Computed values

gas-phase reaction Al(MeCp)Cl2 → Al(MeCp)Cl + Cl by a collision-limit estimate on CCSD(T)//PBE0-D3(BJ) with Lindemann falloff (remark: not checked against measurements) -> log10 of an upper bound on the rate constant in s⁻¹ at 300 °C, in 100 Pa of N2 -25.8